## monoclinic Sn3NiAg8Te4S8 (No. 8)
r2SCAN+rVV10 results
density: 5.52 g cm⁻³
energy relative to the most stable decomposition products: 123 meV/atom
E_coh: 3.32 eV atom⁻¹
electronic DOS g(E_F): 0.28 per eV per atom

## tetragonal Cd2OS (No. 122)
r2SCAN results
bulk modulus B_0: 81 GPa

## rock-salt BaS (100)
the study of adsorption in HSE06 (starting from r2SCAN+rVV10's structures) results
energy of hydrogen adsorption with the Heyd–Scuseria–Ernzerhof (HSE06) functional: 1.78 eV

## tetragonal In2Ba4Te2Se5 (No. 127)
r2SCAN results
density: 5.50 g cm⁻³
energy relative to the most stable decomposition products: 0 meV/atom
E_coh: 4.03 eV atom⁻¹

## orthorhombic Ga2Cu2ZrHf (No. 26)
r2SCAN results
bulk modulus B_0: 137 GPa

## TaNb6Sb (Pm-3), (201) surface
PBEsol results
work function Φ: 4.22 eV

## triclinic W16Sr7SbO48 (No. 1)
HSE06 results
remark: the magnetic order is undecided
net spin moment: 0.01 Bohr magnetons per atom

## InAsSe (Pnma)
HSE06 results
computed bandgap: 1.19 eV